* monoclinic Au2CuSn3 (Cm, No. 8), ε_biax = -2% in the (010) plane: r²SCAN unit-cell edge length a 12.85 angstrom, length of lattice vector b 4.414 angstrom, lattice constant c 8.970 angstrom, D_calc 10.62 g cm⁻³, mean NN distance 2.667 angstrom, minimum first-shell distance around Au 2.582 angstrom
* tetragonal GdNi9Sn4 (I4/mcm, No. 140): PBE+U unit-cell edge length a 8.350 angstrom, lattice constant c 12.21 angstrom